Calculated properties

When Cs2AuIn3Te6 [C2/c, #15] (temperature: 300) is calculated with Boltzmann equation in r2SCAN+rVV10, the mean relative phonon linewidth at 300 K (BTE, r2SCAN) is 11.64 %.
When RbAgCdTe2 [Pnma] is calculated with Boltzmann equation in r2SCAN+rVV10, the mean relative phonon linewidth at 300 K (BTE, r2SCAN) is 8.15 %.
We ran Boltzmann equation in r2SCAN+rVV10 on Ag3Au3Ge10P12 [R3m, #160] (temperature: 300) and found that its mean relative phonon linewidth at 300 K (BTE, r2SCAN) is 8.37 %.
We ran Boltzmann equation in r2SCAN on GdSbSiO6 [P312] (temperature: 300) and found that its mean relative phonon linewidth at 300 K (BTE, r2SCAN) is 0.94 % and its ratio of coherence conductivity κc to total lattice thermal conductivity κL at 300 K (BTE with the r2SCAN functional) is 1.55 %.
When gadolinium stannate [Fd-3m, #227] (temperature: 300) is calculated with Boltzmann equation in r2SCAN, the mean relative phonon linewidth at 300 K (BTE, r2SCAN) is 3.16 % and the ratio of coherence conductivity κc to total lattice thermal conductivity κL at 300 K (BTE with the r2SCAN functional) is 10.42 %.
When Ba3Pd2S [Cmmm, #65] (temperature: 300) is calculated with Boltzmann equation in r2SCAN, the mean relative phonon linewidth at 300 K (BTE, r2SCAN) is 7.13 % and the ratio of coherence conductivity κc to total lattice thermal conductivity κL at 300 K (BTE with the r2SCAN functional) is 9.86 %.
We ran Boltzmann equation in r2SCAN+rVV10 on CsKAs [P4/mbm, #127] and found that its mean relative phonon linewidth at 300 K (BTE, r2SCAN) is 7.57 %.
When AlTa3S6 [P6322] (temperature: 300) is calculated with Boltzmann equation in r2SCAN, the mean relative phonon linewidth at 300 K (BTE, r2SCAN) is 0.47 % and the ratio of coherence conductivity κc to total lattice thermal conductivity κL at 300 K (BTE with the r2SCAN functional) is 1.17 %.